When a surface Hf atom (bonded to 6 O and H; 1.6 Å below the adsorbate-free surface's top heavy atom) beside intact adsorbed SiHMe3 on HfO2(-111) (monoclinic, hydroxylated, 2.3 terminal OH nm⁻² + 2.3 bridging OH nm⁻²) (surface coverage 0.76 nm⁻²) is calculated with PBEsol ΔSCF on r2SCAN+rVV10 geometries (remark: its lab check passed, but had no case like this; its calibration, in a metal, may not carry over; less sure for a transition metal in a compound), the BE(Hf 4f7/2) relative to E_vac of the surface prior to adsorption (single-line experimental calibration) is 21.14 eV.